{"formula": "α-GaN", "case": "Fe on the Ga site complexed with a N vacancy, charge 0, spin 2, about Cs symmetry, nucleus: Ga with 3 N at 1.94 to 1.96 Å, 3.05 Å from the atom with the most spin, mean of 2 alike", "xc": "PBEsol on HSE06 geometries", "remark": "the isotropic part lacks core polarization", "isotropic ⁶⁹Ga hyperfine coupling a [MHz]": -19.1, "axial ⁶⁹Ga hyperfine coupling b (A∥ = a + 2b) [MHz]": -0.65}
{"formula": "monoclinic Ga2O3", "case": "Cu on the Ga site, charge 0, spin 1, on the Ga site with 6 O at a mean 2.00 Å, about Cs symmetry, nucleus: Ga with 6 O at 1.94 to 2.08 Å, 3.07 Å from the atom with the most spin, mean of 2 alike", "xc": "r²SCAN on HSE06 geometries", "remark": "the isotropic part lacks core polarization; in a test radical the isotropic part was over 25% off the all-electron value", "isotropic ⁶⁹Ga hyperfine coupling a [MHz]": -15.2, "axial ⁶⁹Ga hyperfine coupling b (A∥ = a + 2b) [MHz]": 0.25}